| Compound | Symmetry | Case | Theory | Result |
|---|---|---|---|---|
| Sc2TiB6 | P6/mmm | (10-10) surface, 18.5 Å film | HSE06 | density of states N(E) averaged over approximately E$_{F}$ ± 0.2 eV 0.249 states/eV per atom |
| intermetallic TiBi$_{2}$ | No. 70 | - | PET-OMat-S (machine-learned potential) | formation energy from the elements -0.1 eV per atom |